[r2SCAN+rVV10] Ba2ClN (R-3m): electron effective mass = 0.57 electron masses